## AuI4Li2Na (I-42m, #121)
r²SCAN results
computed Eg (direct): 2.830 eV

## hafnium silicate (I4_1/a, #88), in the HfGeO4 lattice
HSE results
computed band-gap energy: 6.38 eV
lab value: unstrained HfSiO4 (amorphous): band gap = 6.0 eV

## Bi4CdSr4Zn (Cm, #8)
GGA-PBEsol results
transverse acoustic velocity vT in polycrystalline form: 1.549 km/s
θD from the mean sound velocity: 159.3 K

## Al3InP2Sb2 (C2, #5)
r2SCAN+SOC results
CBM effective mass: 0.36 m_0